Compound	Symmetry	Functional	net magnetization [μB per atom]
rhombohedral Ba2 Mg3 Sr2	R-3m, no. 166	DFT-r2SCAN	0.00